bcc W, vacancy-mediated vanadium diffusion on the W sublattice, path: the lowest for long-range travel / PBEsol (remark: a rival form or path lies close; this method missed its lab check) / energy barrier to migration with the cell volume changed hydrostatically by -1.5% 1.842 eV / energy barrier to migration with the cell volume changed hydrostatically by +1.5% 1.809 eV / lowest migration barrier over all orientations under -2% biaxial strain in the (110) plane 1.712 eV / lowest migration barrier over all orientations under +2% biaxial strain in the (110) plane 1.682 eV / diffusion barrier for the most favourable orientation under uniaxial [100] loading, strain -1% 1.823 eV / diffusion barrier for the most favourable orientation under uniaxial [100] loading, strain +1% 1.814 eV
BN [F-43m], Ti migration by the vacancy mechanism, path: the lowest for long-range travel, on B's site, paired with a vacancy of B, charge -2 / r2SCAN (remark: not checked against measurements) / energy barrier to migration with the cell volume changed hydrostatically by -1.5% 4.970 eV / energy barrier to migration with the cell volume changed hydrostatically by +1.5% 4.891 eV / lowest migration barrier over all orientations under -2% biaxial strain in the (001) plane 4.941 eV / lowest migration barrier over all orientations under +2% biaxial strain in the (001) plane 4.734 eV / diffusion barrier for the most favourable orientation under uniaxial [110] loading, strain -1% 4.950 eV / diffusion barrier for the most favourable orientation under uniaxial [110] loading, strain +1% 4.835 eV
cubic Y$_{2}$O$_{3}$ [Ia-3], Pd hopping between interstitial positions, path: the lowest for long-range travel, charge 0 / r2SCAN (remark: a rival form or path lies close; not checked against measurements) / energy barrier to migration with the cell volume changed hydrostatically by -1.5% 0.367 eV / energy barrier to migration with the cell volume changed hydrostatically by +1.5% 0.473 eV / lowest migration barrier over all orientations under -2% biaxial strain in the (001) plane 0.315 eV / diffusion barrier for the most favourable orientation under uniaxial [110] loading, strain -1% 0.428 eV / diffusion barrier for the most favourable orientation under uniaxial [110] loading, strain +1% 0.467 eV
zircon (ZrSiO$_{4}$), Li hopping between interstitial positions, path: the lowest for long-range travel along one line, charge +1 / r2SCAN (remark: not checked against measurements) / energy barrier to migration with the cell volume changed hydrostatically by -1.5% 0.059 eV / energy barrier to migration with the cell volume changed hydrostatically by +1.5% 0.077 eV / activation energy for migration under -2% biaxial strain in the (001) plane 0.055 eV / activation energy for migration under +2% biaxial strain in the (001) plane 0.071 eV / diffusion barrier for the most favourable orientation under uniaxial [100] loading, strain -1% 0.049 eV / diffusion barrier for the most favourable orientation under uniaxial [100] loading, strain +1% 0.054 eV